With r²SCAN, we obtain for the 119Sn Mössbauer spectrum of BaCaSn2 (Cmcm) a δ_IS (Sn, rel. to CaSnO3 or SnO2) of 2.03 mm/s, a Sn quadrupole splitting of 1.68 mm/s, a principal EFG component V_zz at the Sn site of -19.1 ×10²¹ V/m² and a η_Q(Sn) of 0.64.